Formula, System, Method, z (mid-plane of the sheet = 0) [angstrom], Sr Bader charge [e], "Hirshfeld spin population of Sr, N↑ − N↓ [μB]", net magnetic moment (spin) [μB], d_min(Sr–Se) [angstrom], d_min(Sr–Mo) [angstrom]
"single Sr atom on free-standing monolayer 1H-MoSe2 with a V_MoSe3 vacancy complex (one Mo and three neighbouring Se, cut from the upper face)", at the transition state for passing through, r2SCAN+rVV10, -0.63, 1.39, 0.00, 0.0, 2.85, 3.26